When Na₂LiNbO₄ (sodium lithium niobium oxide) (No. 20) is calculated with r2SCAN, the formation energy is -2.4 eV atom⁻¹.